- amorphous InGaZnO4 of low density (5.24 g/cm³), 96 O atoms, defect-free, quenched sample 7: DFT (r2SCAN) (remark: not checked against measurements; a learned potential made the glass) O 1s XPS binding energy shift from the all-O average (initial-state approximation, mean of the 8 sites bonded to 2 In and 2 Zn) -0.04 eV, O 1s XPS binding energy shift from the all-O average (initial-state approximation, mean of the 10 sites bonded to 1 In and 2 Ga) 0.28 eV, mean initial-state O 1s BE shift from the all-site mean for the 20 sites with 1 In, 1 Ga and 1 Zn nearest neighbours -0.11 eV, mean initial-state O 1s BE shift from the all-site mean for the 5 sites with 1 In, 1 Ga and 2 Zn nearest neighbours 0.18 eV, O 1s XPS binding energy shift from the all-O average (initial-state approximation, mean of the 4 sites bonded to 1 In and 2 Zn) -0.66 eV
- a Ga vacancy with added H near the interface of amorphous Al2O3 on amorphous InGaZnO4, 2.2 Å into the amorphous InGaZnO4 from interface 1: hybrid DFT (HSE06) (remark: one site in one model; the passivant doesn't stay bonded at the defect; its depth differs with its charge; this method missed its lab check) Fermi-contact term A<sub>iso</sub> for O-17, atom of highest spin density, q = -1 -64.1 MHz
- the aqueous reaction HF + GeF2(SiH3)2 → GeF3(SiH3) + SiH4, undissociated molecules at 1 mol/L in pure water, no explicit solvent: ωB97M-V/C-PCM//B3LYP-D4 (remark: checked against only a few measurements) Δ<sub>r</sub>G(25 °C) -57.6 kJ/mol
- adsorbed TMA on the clean TiC (100) facet, 0.82 intact molecules per nm²: rev-vdW-DF2 (remark: the same calculation in r2SCAN+rVV10 missed its lab check) adsorption energy relative to ½ Al2Me6 -1.24 eV
- 4H-SiC in #186, P at the C position paired with interstitial C (P<sub>C</sub>–C<sub>i</sub>), 4H polytype, charge +1, on the C site with 4 Si at 1.89 Å, atom: P with 1 C at 1.87 Å and 4 Si at 2.14 to 2.28 Å, part of the defect: r²SCAN ΔSCF (remark: such values missed their lab check, which had only other elements) P 2p core-level binding energy shift relative to substitutional P on the Si site in charge state +1 -2.32 eV, initial-state P 2p binding-energy shift with respect to the P_Si defect with charge +1 -2.06 eV, final-state contribution to the P 2p core-level shift relative to P on the Si site in charge state +1 -0.26 eV
- a-HfO<sub>2</sub> (6.7 OH/nm²), reaction C4H12NOSi* + H2 → C4H13NOSi + H* at a full inhibitor layer of bis(dimethylamino)dimethylsilane (bound by SiMe2(NMe2)2 + H* → SiC4H12N* + C2H7N; 1.7 per nm²), 1.19 nm² surface unit cell: rev-vdW-DF2//r²SCAN+rVV10 (remark: r2SCAN+rVV10 missed its lab check on layers' densities and losses; one patch of a glass that a learned potential made) activation barrier from the adsorbed state 1.45 eV, transition-state level, with the zero of energy at the separated reactants 1.38 eV, ΔE, separated reactants → adsorbed products 0.96 eV, E(separated products) − E(separated reactants) 2.38 eV, energy of desorption of the volatile product 1.43 eV
- CH<sub>2</sub>CH(CH<sub>2</sub>)OH(ads) → CH<sub>2</sub>C(CH<sub>2</sub>)OH(ads) + H(ads) on the Ir(111) surface: rev-vdW-DF2 (remark: this method missed its lab check) activation energy (E<sub>a</sub>) relative to the adsorbed reactant state 0.57 eV
- Si(110) with a full top-site H termination (one H per top Si atom) after adsorbing 0.8 HF per nm², removal of one surface atom as SiHF(g), surface unit cell of 1.25 nm²: rev-vdW-DF2//r²SCAN+rVV10 (remark: not checked against measurements; a rebuilt layer, which a real surface needn't reach; an upper bound) removal energy at the easiest site found, with any ligands taken from the surface 3.99 eV
- the gas-phase dissociation CHI⁻ → CI⁻ + H: ωB97M-V//ωB97X-D3(BJ) (remark: not checked against measurements) 0 K dissociation energy 3.45 eV
- dissociative (e,2e) reaction of gas-phase MoH<sub>2</sub>Cl leading to atomic H and rearranged MoHCl⁺: r²SCAN-D4//ωB97X-D3(BJ) (remark: not checked against measurements) thermochemical threshold at 0 K 10.81 eV
- interstitial H near the interface of Al2O3 on As-terminated In0.5Ga0.5As(001), 5.0 Å into the amorphous Al2O3 from interface 1, the upper As-terminated (001) face of In0.5Ga0.5As against Al2O3, bonded to 1 O at charge +1, bonded to 2 Al at charge -1: hybrid DFT (HSE06) (remark: one site in one model) total spin magnetic moment (q = +1) 0.00 Bohr magnetons, distance from the H atom to its nearest bonded neighbor, O, in the +1 charge state 0.963 Å, IAO-based partial atomic charge on H at total charge +1 0.39 e
- bare (10-10) face of AlN, O atom (in C2H3O2; bonded to C, and to Al of the surface; one of 2 alike) of reacted acetic acid (split into C2H3O2 (on Al) and H (on N)), adsorption density 1.08 nm⁻²: r²SCAN ΔSCF on r²SCAN+rVV10 geometries (remark: not checked against measurements; other products may be lower) O 1s binding energy minus that of O bonded to C in gaseous AcOH -0.28 eV, initial-state contribution to the O 1s core-level shift relative to O bonded to C in gas-phase AcOH 1.35 eV, screening contribution to the O 1s binding energy shift with respect to O bound to C in gaseous AcOH -1.63 eV
- gas-phase reaction HfCpCl3 + Si(OH)3(Si(OH)3) → Hf(Si(OH)3)CpCl2 + SiCl(OH)3, second reactant: a molecular model of an oxygen vacancy, which is an Si-Si bond; surface modeled: silica: transition-state theory with Eckart tunneling on ωB97M-V//ωB97X-D3(BJ) (remark: not checked against measurements; another of the model's groups binds in the highest saddle, which may lie too low; a far lower saddle may exist) log10 of the reaction efficiency k/k<sub>coll</sub> at 100 °C in the high-pressure limit -13.9, log10 of the reaction efficiency k/k<sub>coll</sub> at 200 °C in the high-pressure limit -13.0, log10 of the reaction efficiency k/k<sub>coll</sub> at 300 °C in the high-pressure limit -12.4, log10 of the reaction efficiency k/k<sub>coll</sub> at 400 °C in the high-pressure limit -11.9
- HfF<sub>4</sub>(100), reaction HfI3* + F* + SiI4(g) → HfI4* + SiFI3(g) at a top Hf atom (originally bonded to 6 F), surface unit cell of 1.52 nm²: HSE06-D3(BJ)//r²SCAN+rVV10 (remark: not checked against measurements) energy of reaction for ligand uptake 0.52 eV
- low-density a-SiO<sub>2</sub>, reaction Si-O + HF → Si-F + H-O of one molecule with one Si-O bond, one site chosen for a low-lying TS, d(Si–O) = 1.61 Å, ∠Si–O–Si = 125°, 4 O on the attacked Si, 2 Si on the leaving O: transition-state theory on r²SCAN+rVV10 (remark: not checked against measurements; the glass is a bond-switching model; may be several orders of magnitude too high; the highest of 2 saddles; no tunnelling or back reaction) intrinsic rate constant at 25 °C with the molecule in place at the bond (log10 of the value in s⁻¹) 2.0, base-10 logarithm of the per-bond reaction rate in s⁻¹ under equilibrium with the gas phase (p = 1 bar, T = 25 °C) -0.3
- aqueous conversion of [NbO2(OH)3]²⁻ (distorted trigonal bipyramidal, singlet) to [NbO3(OH)]²⁻ (tetrahedral, singlet), balanced with H2O(l): PBE0-D3(BJ)/SMD//B3LYP-D4 with no outer waters (remark: not checked against measurements) change in standard Gibbs free energy at 25 °C 8.6 kJ/mol